With rev-vdW-DF2, we obtain for SiH2Cl2 adsorbed on Ru/Si-terminated CsCl-type RuSi(110) precovered with 3.1 PF3 per nm² (A = 0.97 nm²) (remark: this method missed its lab check on clean surfaces; it may split as it lands) an E_ads (negative if bound) of -1.25 eV.

Calculations on the vacancy-Ca pair (V_O–Ca_Ga) in β-Ga2O3 (charge 0, spin 1/2, on the O site with 3 Ga at a mean 1.91 Å and the Ga site with 6 O at a mean 2.00 Å, about C1 symmetry, nucleus: O with 3 Ga at 1.83 to 1.96 Å, 3.26 Å from the atom with the most spin) with HSE06 (remark: this charge is never the stable one) yield a ¹⁷O principal hyperfine coupling constant (smallest in magnitude) of -10.4 MHz, a ¹⁷O A-tensor eigenvalue of intermediate magnitude of -10.5 MHz, a principal component of A(¹⁷O) with the largest absolute value of -16.6 MHz and a core-polarization contribution to the ¹⁷O isotropic hyperfine coupling constant of 1.33 MHz.